Simulation summary

Within PBEsol, the Σ3 (110)/(114) asymmetric tilt boundary with a [1-10] tilt axis in diamond-structured Si (remark: not checked against measurements; may depend on the cell's size) is found to have a work of separation of 2.52 J/m^2.

the gas-phase reaction CdCl2 → CdCl + Cl was studied in PBE0-D3(BJ), where its BDE at 298 K equals 376.0 kJ/mol and its reaction entropy at a temperature of 298 K and a pressure of 1 bar equals 136 J/(mol K).

Within r2SCAN, zinc blende Zn0.67Mg0.33O with uncompensated vacancies on 2.08% of the O sites (σ = 0, single SQS configuration, Zn32Mg16O47) (remark: not checked against measurements) is found to have an a of 4.539 Å.

near-interface oxygen vacancy in a-HfO2/a-InGaZnO4 (distance to interface 1 = 1.4 Å, in a-InGaZnO4, nearest neighbors 1 × Ga, 2 × Zn) was studied in r2SCAN (remark: one site in one model; includes a wider rearrangement of the stack; the carrier is trapped on other atoms nearby; not converged with the cell's size; a lower structure may be missing; the same calculation in HSE06 missed its lab check), where its U_eff (q = +1) equals -3.57 eV.

An O atom (bonded to 4 In; 3.85 Å from the defect) at interstitial H (charge -1; as H on metal; nearest metals In at 1.8 Å, In at 2.0 Å, Ga at 2.8 Å, In at 3.0 Å and Ga at 3.7 Å) in amorphous In-Ga-O with In:Ga = 3:1 was studied in LAK on r²SCAN geometries (remark: such values missed their lab check; a learned potential made the glass; usually not the lowest form at this charge), where its ¹⁷O NMR quadrupolar coupling parameter C_Q equals 2.40 MHz.

Within HSE06, N on O's site with added H near the interface of amorphous SiO2 on amorphous InGaZnO4 (model 2) (1.8 Å into the amorphous SiO2 from interface 1) (remark: one site in one model; the passivant doesn't stay bonded at the defect) is found to have a net spin magnetic moment in charge state +3 of 1 μ_B and a largest atomic Hirshfeld spin population, on N, charge state +3 of 0.58 μ_B.

Si-site B adjacent to Si-site C in beta-trisilicon tetranitride (charge 0, spin 1/2, about C1 symmetry, nucleus: N with 3 Si at 1.73 Å, 2.8 Å from the atom with the most spin) was studied in HSE06, where its net p-electron spin within the atom's projector augmented-wave sphere equals 0.012 electrons.

An In atom (bonded to 6 O at 2.09 to 2.28 Å) in a-In–Ga–Zn–O with cation ratio In:Ga:Zn = 10:1:1 (pristine, quenched model 4) was studied in r2SCAN (remark: such values missed their lab check, which had only other elements; a learned potential made the glass), where its ¹¹⁵In quadrupolar coupling constant C_Q equals 187 MHz and its asymmetry parameter of the nuclear quadrupole interaction equals 0.63.

NbSi2 thermal ALD with alternating NbF5 and SiH3CH3 pulses, NbF5 first, on Si-terminated NbSi2(10-12) (doses: 10 Pa for 2 s then 100 Pa for 10 s, with 5 s purges) was studied in a mean-field microkinetic model on rev-vdW-DF2 (worse than guessing on published processes) (remark: this model missed its lab check; saturation is unsure, as dense layers rebuild the surface; no growth of NbSi2, with solid Nb6C5 favoured; that may be false, as this functional puts deposition too far uphill; not yet steady), where its net Nb atom uptake per ALD cycle at 100 °C equals 0.081 atoms/nm² and its net Si atom uptake per ALD cycle at 100 °C equals 0.00 atoms/nm².

a parallel bilayer of MoS2 in AbA BcB stacking (under a vertical pressure of 2 GPa, sites lettered from the bottom, anions in capitals) was studied in optB86b-vdW (remark: not checked against measurements), where its potential step (top vacuum minus bottom vacuum) equals -87.8 mV, its rigid-layer shear (C) mode frequency equals 29.1 1/cm, its rigid-layer LBM frequency equals 48.9 1/cm, its K-point splitting of the top two valence bands equals 97 meV and its mean on-site electrostatic potential of the top layer with respect to that of the bottom layer equals -85.1 mV.

Al on Ga's site in free-standing monolayer GaS was studied in HSE06 (remark: the defect holds the carrier little better than the perfect sheet does; such values missed their lab check), where its double donor level (2+/1+) above Ev equals -0.53 eV, its double donor level (2+/1+) below Ec equals 3.77 eV, its (+2/+1) charge transition level relative to the vacuum level equals -7.30 eV, its donor level (1+/0) above Ev equals -0.17 eV, its donor level (1+/0) below Ec equals 3.41 eV and its (+1/0) charge transition level relative to the vacuum level equals -6.95 eV.

Within r2SCAN, a near-interface O vacancy with 2 N substituted for 2 O beside it, for amorphous HfO2 on amorphous InGa3Zn2O8 (d_int = 0.7 Å (in a-InGa3Zn2O8, from interface #1)) (remark: one site in one model; one charge is only metastable; the glass itself may hold the carrier; the same calculation in HSE06 missed its lab check) is found to have a thermodynamic transition level ε(-1/-2) relative to the valence band maximum of amorphous InGa3Zn2O8 of 1.92 eV.

Within TASK on r²SCAN geometries, c-Ge (Fd-3m) containing 1.4×10²¹ Al atoms per cm³ on lattice sites (3.12 at.%) (regularly spaced neutral dopants, constrained to the pristine r2SCAN cell, no SO coupling, CBM assigned to the L point) (remark: the same calculation in HSE06 missed its lab check) is found to have a BM shift (undoped host, RBA, same hole density p) of 0.974 eV, an optical effective mass m*_opt (undoped host, rigid bands, same hole concentration) of 0.297 m0 and an unscreened intraband plasma energy ħω_p of the dopant-free host with the Fermi level rigidly shifted to the same hole density of 2.52 eV.

Within r2SCAN, an O atom (bonded to 2 In, 1 Ga and 1 Zn; to 1 In, 1 Ga and 1 Zn without the defect; 2.62 Å from the defect) at interstitial H (charge -1; as a hydroxyl; nearest metals In at 2.5 Å, Ga at 2.5 Å, Ga at 2.6 Å, Zn at 2.6 Å and In at 3.1 Å) in low-density a-InGaZnO4 model with ρ = 5.53 g·cm⁻³ (remark: such values missed their lab check; a learned potential made the glass; metals trap two of the electrons, and in HSE06 such forms are almost never as stable as charge +1; includes a lasting rearrangement of the glass; the sign means little, as η is near 1) is found to have a ¹⁷O NMR quadrupolar coupling parameter C_Q of -2.60 MHz and an asymmetry parameter of the nuclear quadrupole interaction of 0.99.

A Ga atom (bonded to 4 O at 1.83 to 1.88 Å) in a-In–Ga–Zn–O with cation ratio In:Ga:Zn = 2:1:3 (pristine, quenched model 1) was studied in r2SCAN (remark: such values missed their lab check; a learned potential made the glass), where its ⁷¹Ga quadrupole coupling constant (C_Q) equals -19.6 MHz and its asymmetry parameter of the nuclear quadrupole interaction equals 0.17.

a single Cu adatom at an A-type step on Cu(111) with 50% Zn in the edge row, at every other site was studied in transition-state theory on PBEsol with r²SCAN+rVV10's prefactor (remark: the same calculation in r2SCAN+rVV10 missed its lab check on barriers; the added element's arrangement is assumed; the prefactor is assumed, and may be tenfold off), where its interlayer mass-transport rate per path, exchange mechanism, downward, at 25 °C equals 2.4e+07 s⁻¹, its interlayer mass-transport rate per path, exchange mechanism, downward, at 100 °C equals 2.3e+08 s⁻¹, its interlayer mass-transport rate per path, exchange mechanism, downward, at 250 °C equals 3.1e+09 s⁻¹ and its interlayer mass-transport rate per path, exchange mechanism, downward, at 400 °C equals 1.3e+10 s⁻¹.

Within TASK, an O vacancy with added N near the interface of amorphous Al2O3 on amorphous InGaZn4O7 (0.4 Å into the amorphous Al2O3 from interface 2) (remark: one site in one model; the same calculation in HSE06 missed its lab check) is found to have a thermodynamic transition level ε(+1/-1) relative to the valence band maximum of amorphous InGaZn4O7 of 0.49 eV.

Within PBE0-D3(BJ) on r²SCAN+rVV10 geometries, the reaction Si-Si + HF → Si-F + H-Si of one molecule with one Si-Si bond in hydrogenated amorphous Si network (H12Si108) in which 10% of the atoms are H (at one 2.43 Å bond picked for a low product, with the attacked Si bonded to 4 Si, and the leaving Si to 4 Si at angles of 62°, 91° and 119° to the bond) (remark: a learned potential made the glass) is found to have a calculated gamma-point energy gap of the simulation cell before exposure to the molecule of 2.23 eV, a calculated reactant-state energy gap of the cell at the Gamma point (molecule alongside) of 2.23 eV and a calculated product-state energy gap of the cell at the Gamma point of 2.23 eV.

Within binary-encounter-Bethe (BEB) theory on Hartree-Fock orbitals with an ωB97M-V threshold, gaseous CoCl(CO)3 (name: tricarbonylchlorocobalt) (remark: not checked against measurements; Hartree-Fock's electronic state may differ from DFT's; a ground state's spin is unsure) is found to have a total electron impact ionisation cross-section at 10 eV of 0.0692 Å², a total electron impact ionisation cross-section at 12 eV of 0.387 Å², a total electron impact ionisation cross-section at 15 eV of 1.41 Å², a total electron impact ionisation cross-section at 20 eV of 3.26 Å², a total electron impact ionisation cross-section at 30 eV of 7.16 Å² and a total electron impact ionisation cross-section at 50 eV of 11.1 Å².

the gas-phase reaction B(NEtMe)3 + H2O → B(NEtMe)2(OH) + HNEtMe was studied in transition-state theory on PBE0-D3(BJ) (remark: not checked against measurements; the barrier from the reactants' complex may be much higher), where its log10 k_eff (s⁻¹) per molecule at 100 Pa co-reactant pressure and 200 °C equals -8.5, its log10 k_eff (s⁻¹) per molecule at 100 Pa co-reactant pressure and 300 °C equals -6.5 and its log10 k_eff (s⁻¹) per molecule at 100 Pa co-reactant pressure and 400 °C equals -5.2.

A Ga atom (neighbours O at 1.79, 1.81, 1.81 and 1.97 Å; nearest metal Ga at 2.84 Å; 2.7 Å from the defect) at interstitial H (charge 0; as unbonded H; nearest metals Ga at 2.4 Å, Ga at 2.7 Å, Ga at 2.8 Å, Ga at 2.9 Å and Ga at 3.0 Å) in amorphous-phase Ga2O3 was studied in r2SCAN (remark: a learned potential made the glass; this form is never the stable one in HSE06), where its s-orbital spin population in the atom's PAW sphere equals -0.001 electrons, its α minus β p-electron population in the atom's PAW sphere equals -0.002 electrons and its l = 2 spin population in the atom's PAW augmentation sphere equals 0.000 electrons.

a substitutional carbon defect (C_Si) near the SiO2-on-SiC interface (4H polytype, (1-100) plane) (4H-SiC side of interface 1, depth 2.8 Å, site with 4 C neighbors) was studied in HSE06 (remark: one site in one model; one charge is only metastable; not converged with the cell's size; this method missed its lab check), where its thermodynamic transition level ε(0/-2) relative to the 4H-SiC valence band maximum equals 3.42 eV, its 0/-2 transition level below the CBM of 4H-SiC equals -0.29 eV, its thermodynamic transition level ε(0/-2) relative to the valence band maximum of amorphous SiO2 equals 5.58 eV, its trap level (0/-2) below EC of a-SiO2 equals 1.90 eV, its thermodynamic transition level ε(-1/-2) relative to the 4H-SiC valence band maximum equals 3.36 eV and its -1/-2 transition level below the CBM of 4H-SiC equals -0.22 eV.

Within rev-vdW-DF2, Ni(CH2CHCH2)Cp adsorbed on Al/Ni-terminated NiAl(110) (remark: this method missed its lab check) is found to have a formation energy (against Ni(CH2CHCH2)Cp(g)) of -0.60 eV and an E_f [reference phases: Ni(s), CH4(g), H2(g)] of 9.20 eV.

The reaction Ru(dmbd)(CO)3 → C9H9O3Ru* + H* (by C-H scission; Ru(dmbd)(CO)3 = tricarbonyl(2,3-dimethylbutadiene)ruthenium) at a full inhibitor layer of trimethoxy(propyl)silane (bound by Si(nPr)(OMe)3 → SiC6H15O3* + ½ H2; 1.9 per nm²) on bare (0001) face of ruthenium (surface cell area 1.57 nm², p = 10 Pa) was studied in transition-state theory on optB88-vdW//r²SCAN+rVV10 (remark: not checked against measurements; an unconfirmed saddle; assumes that the H is carried off; the inhibitors move aside, over an unknown barrier; with estimated vibrations), where its log10 of the net turnover frequency in s⁻¹ at 150 °C, neglecting competing reactions equals -13.7, its log10 of the net turnover frequency in s⁻¹ at 250 °C, neglecting competing reactions equals -11.6 and its log10 of the net turnover frequency in s⁻¹ at 350 °C, neglecting competing reactions equals -10.2.

hexafluoroacetylacetone (enol) adsorbed on Mo(110), with half a layer of O in threefold hollows (2×1) (coverage 0.89 per nm², reacted: split into C5HO2F6 (on Mo) and H (on O), 1 O-H bond opened) was studied in rev-vdW-DF2 (remark: not checked against measurements; other products may be lower), where its energy of reactive adsorption from the gas phase, negative for exothermic adsorption equals -1.65 eV.

Within RPBE-D3//r²SCAN+rVV10, CH4 adsorbed on fluorinated monoclinic ZrO2(-111), with 18.0 F per nm² (coverage 0.75 per nm², intact) (remark: not checked against measurements; the surface is metastable, as it has a lower form) is found to have an adsorption energy (negative if bound) of -0.17 eV.

HfCl4 adsorbed on a full inhibitor layer of (dimethylamino)dimethyl(octyl)silane (bound by SiMe2(nOct)(NMe2) → SiC11H26N* + CH3*; 1.3 per nm²), less one molecule per cell, on bare W(110) (1.48 nm² cell) was studied in optB88-vdW//r²SCAN+rVV10 (remark: not checked against measurements), where its E_ads of the molecule (negative = bound) equals -2.26 eV.

Within ωB97X-D3(BJ), gaseous Ir(OH)⁺ (quartet, cation of: hydroxoiridium) is found to have a harmonic vibrational frequency of mode 1 of 3 (ascending order) of 751 1/cm, a harmonic vibrational frequency of mode 2 of 3 (ascending order) of 903 1/cm and a harmonic vibrational frequency of mode 3 of 3 (ascending order) of 3720 1/cm.

the surface reaction SiFN(CH3)2_ads → N(CH3)2_ads + SiF_ads on tetragonal MoSi2(112), Si termination was studied in r²SCAN+rVV10//rev-vdW-DF2 (remark: not checked against measurements; the surface itself rearranges), where its reaction energy for separately adsorbed reactants and products equals 0.17 eV.

gaseous Mo(dmae)2 (name: bis(2-dimethylaminoethoxo)molybdenum) was studied in ωB97M-V//ωB97X-D3(BJ) (remark: the singlet is spin-contaminated, so the true gap may differ much; a ground state's spin is unsure), where its electronic energy difference (singlet minus quintet) equals 0.45 eV.

Within harmonic transition-state theory on rev-vdW-DF2, the reaction Ti(N(CH3)2)* + H* → Ti* + HN(CH3)2* on Si-terminated C49-TiSi2(021) (axes a < c < b) (remark: this method missed its lab check on barriers) is found to have a log10 of the forward rate constant in s⁻¹ at 200 °C, per site at unit coverages of -9.3, a log10 of the forward rate constant in s⁻¹ at 300 °C, per site at unit coverages of -5.6, a log10 of the forward rate constant in s⁻¹ at 400 °C, per site at unit coverages of -3.0 and a log10(k_rev/s⁻¹) at 300 °C, per site at unit coverages of 3.5.

Within PBE0-D3(BJ)//ωB97X-D3(BJ), the gas-phase dissociative electron attachment e⁻ + NI3 → NI2⁻ (as loosely held pieces) + I (remark: not checked against measurements) is found to have a 0 K thermochemical limit for the reaction of -1.53 eV.